Simulation summary

Calculations on a neutral missing aluminum atom (V_Al) (next to 2 Ag, 4 Al, 1 Co and 3 Ru) in intermetallic Ru3CoAgAl5 (space group Cm) (30-atom host supercell, chemical potentials taken from the elemental phases) with PET-OMat-S (machine-learned potential) yield a formation energy E_f of 1.82 eV. With DFT-PBEsol, we obtain for a neutral missing magnesium atom (V_Mg) in intermetallic MgTi2Pd4Zn (space group R-3m) (32-atom host supercell, chemical potentials taken from the elemental phases) a formation energy E_f of 2.12 eV.